[BEEF-vdW] monoclinic InMnI3(110) (C2/m), 8.5 Å film (remark: not the ground state): magnetic moment per atom = 1.0 μB/atom
[EAM (force field)] tetragonal Co2Pd2Ni(110) (I4mm), 5.5 Å film: surface formation energy = 1.8 J/m2
[HSE06] orthorhombic Hf4Cu4Ge2Si2Bi3Sb (Fmm2) (remark: doubtful: it includes the strain energy of another functional's geometry): enthalpy of mixing ΔH_mix from the P-4m2 end members Hf2Cu2GeSiSb2 and Hf2Cu2GeSiBi2 = 2.030 meV/atom
[revM06] trigonal In2Al4N5As (P3m1), neutral indium vacancy (site 1 of 2), 48-atom cell (remark: doubtful): total magnetic moment per cell = 0.500 μB, largest single-site spin moment (m_max) = 0.347 μB
[MEAM (force field)] TiPt7 (I4/mmm), (100) surface, 3.9 Å film: surface formation energy = 2.5 J/m2
[PBEsol] D022 VAl3 (I4/mmm), lithium dopant on a vanadium site, 1 in 9: energy of substitution = 1.2 eV
[optPBE-vdW] cubic Ni3In (Pm-3m): near-Fermi-level density of states (DOS, window half-width ≈ 0.4 eV) = 1.133 states/eV per atom, spin polarisation near the Fermi level = -25.11 %, largest single-site spin moment (m_max) = 0.231 μB
[rVV10] monoclinic Hf3V2S10 (C2/m), free-standing 2D crystal, 2 layers: energy of cleavage = 0.4 J/m2
[r²SCAN+rVV10] BaOsF6 (R-3m) (remark: doubtful): average electron effective mass = 7.20 m_e
[MVS] rhombohedral ScInSe2(11-20) (R3m), 5.7 Å film: ionisation energy = 5.1 eV
[LDA] pyrite-type GeN2(001), 11.7 Å film: calculated band gap Eg = 1.3 eV
[r2SCAN] In4PAs3 (Cm), (010) surface, 6.4 Å film: EA = 4.4 eV
[SevenNet-0 (machine-learned potential)] monoclinic Sn2Ge7Si7 (Pm), phosphorus dopant on a tin site (next to 3 Ge and 1 Si), 1 in 4: energy of substitution = -0.2 eV
[r²SCAN+SOC] Ca2BiS (R-3m): volume per atom = 28 A^3/atom
[BEEF-vdW] trigonal TaNbW4 (P-3m1), lead dopant on a tantalum site, 1 in 6: energy of substitution = 3.4 eV
[HSE06] tetragonal Nb3Ge2(100) (P4/mbm), 10.2 Å film: near-Fermi-level density of states (DOS, window half-width ≈ 0.2 eV) = 0.425 states/eV per atom
[LDA] polar orthorhombic ZrO2, barium dopant on a zirconium site, 1 in 16 (remark: doubtful: it includes the strain energy of another functional's geometry): energy of substitution = 7.5 eV
[vdW-DF3-opt2] cubic MgPd2Cu (Fm-3m): near-Fermi-level density of states (DOS, window half-width ≈ 0.2 eV) = 0.180 states/eV per atom, ⟨vF⟩ = 9.563 10⁵ m/s
[r²SCAN+SOC] tetragonal Ti5Se4(001) (I4/m), 5.1 Å film: calculated band gap Eg = 0.0 eV
[r²SCAN+rVV10] rhombohedral NiGeO3 (R-3): magnetic moment per atom = 0.4 μB/atom
[r²SCAN+D4] orthorhombic Cd4ZnSe2Te3 (Imm2), neutral cadmium vacancy (site 3 of 4), 30-atom cell, from the pure elements (remark: doubtful: it includes the strain energy of another functional's geometry): ΔEf = 2.9 eV
[PBEsol] Ti3Ru (Immm): formation enthalpy = -0.4 eV atom⁻¹
[LDA] tetragonal MgCdSn8Te10 (P4/m) (remark: doubtful: it includes the strain energy of another functional's geometry): enthalpy of mixing ΔH_mix from the I4/m end members CdSn4Te5 and MgSn4Te5 = 0.504 meV/atom
[HISS] trigonal Sc3Sb2S (P-3m1): calculated band gap Eg = 0.0 eV